Simulation summary

According to HSE06 on r2SCAN geometries, an In atom (bonded to 5 O; 3.21 Å from the defect) at an O vacancy holding two H (charge +2; as one H on metal and a hydroxyl; the missing O was bonded to 3 In and 1 Zn; nearest metals In at 2.1 Å, In at 2.1 Å, In at 2.6 Å, Zn at 2.9 Å and In at 3.2 Å) in amorphous In-Zn oxide (In:Zn = 2:1) (remark: such values missed their lab check, which had only other elements; a learned potential made the glass) has a quadrupole coupling constant C_Q of ¹¹⁵In of 237 MHz.